DFT results

At the DFT-PBE level, the CoRh (11-20) surface [P-6m2, #187] (3.9 Å thick) (remark: doubtful: it includes the strain energy of another functional's geometry) shows a surface energy γ of 2.55 J m⁻².
According to DFT-HSE06, a 2D sheet of BiSbSeTe2 [R3m, #160] (2-layer stack) (remark: doubtful) has an electron affinity of 5.10 eV.